formula & space group & system & method & result \\
\hline
LaYPS & R3m & - & r²SCAN & resistivity times mean free path, ρλ (in the basal plane) 18.08 10⁻¹⁶ Ω m²; resistivity times mean free path, ρλ (along c) 17.29 10⁻¹⁶ Ω m² \\
Ni$_{5}$V & F$\bar{4}$3m & using the ZrNi$_{5}$ cell parameters & GGA-PBEsol & density of states within about 0.2 eV of the Fermi level 0.971 states/eV per atom \\